DFT results

Au4Ca2O7S (P1, no. 1), near pair | vdW-DF3-opt1 (remark: doubtful: it includes the strain energy of another functional's geometry) | pair binding energy (negative = bound) -0.448 eV
AgO21Ti7Zn6 (P1, no. 1), mid pair | MACE-MPA-0+D3(BJ) (machine-learned potential) | pair binding energy (negative = bound) 0.201 eV
BeAl6P2As5 (C2), far pair | hybrid DFT (HSE06) (remark: doubtful: it includes the strain energy of another functional's geometry) | pair binding energy (negative = bound) -0.198 eV
Zn8BS9 (R3m), far pair | DFT-PBEsol (remark: doubtful) | pair binding energy (negative = bound) -0.277 eV
Al7Co8W (Cmmm, no. 65), mid pair | r2SCAN+rVV10 (remark: doubtful: it includes the strain energy of another functional's geometry) | pair binding energy (negative = bound) -0.431 eV
AgAu5Ga6Zn3 (P31m, no. 157), mid pair | GAM (remark: doubtful: it includes the strain energy of another functional's geometry) | pair binding energy (negative = bound) -0.030 eV
Ag11AuSn4 (Pm, no. 6), long dopant–dopant distance | DFT-PBEsol | pair binding energy (negative = bound) 0.018 eV
Cl2Ni6O19V6 (P1, no. 1), long dopant–dopant distance | PET-OMat-S (machine-learned potential) (remark: doubtful: the cells may differ in a second way, such as a distortion that only some of them made, so their differences needn't come from the stated change) | pair binding energy (negative = bound) 0.352 eV
C12Mg7Re (C2/m, no. 12), near pair | DFT-PBEsol | pair binding energy (negative = bound) -0.705 eV
Ag10CuPd7 (P-1, no. 2), near pair | optB88-vdW (remark: doubtful: it includes the strain energy of another functional's geometry) | pair binding energy (negative = bound) 0.074 eV
Be2Cu4PS7Sn2 (Imm2, no. 44), near pair | DFT (r2SCAN) (remark: doubtful) | pair binding energy (negative = bound) 0.137 eV
Al6CdIn5N12 (Pmm2, no. 25), long dopant–dopant distance | r2SCAN+D3(BJ) | pair binding energy (negative = bound) -0.040 eV
Co3Ni2Si9Zn (C2/c, no. 15), long dopant–dopant distance | PET-OMAD-S (machine-learned potential) (remark: doubtful: the cell, or its vacuum, may be too small for this result) | pair binding energy (negative = bound) 0.346 eV
Ga19N9P12Pb2 (Cm, no. 8), mid pair | vdW-DF2 (remark: doubtful: it includes the strain energy of another functional's geometry) | pair binding energy (negative = bound) 0.196 eV
Al5As25B5Ga13Si2 (Cm, no. 8), mid pair | DFT-PBEsol (remark: doubtful: the reference from which the result counts may be unsound) | pair binding energy (negative = bound) 0.305 eV
Ni4ScTi7 (Cm, no. 8), long dopant–dopant distance | PET-OMAD-S (machine-learned potential) | pair binding energy (negative = bound) -0.427 eV